Simulation summary

Calculations on monoclinic Cu₂InGaSe₂Te₂ [C2, monoclinic] (-3% isotropic strain within the (001) plane) with PET-OMAD-S (machine-learned potential) yield a lowest optical phonon at the zone centre (negative if imaginary) of 44.51 cm⁻¹.
Calculations on CoAl2 [Fm-3m] with EAM (force field) yield a lowest optical phonon at the zone centre (negative if imaginary) of 237.8 cm⁻¹.
Calculations on D022 Pd₃In (at a pressure of 5 GPa) with vdW-DF2 yield a lowest optical phonon at the zone centre (negative if imaginary) of 117.6 cm⁻¹.
Calculations on HfZr2S4Se2 [P-3m1] with rVV10 yield a lowest optical phonon at the zone centre (negative if imaginary) of 20.49 cm⁻¹.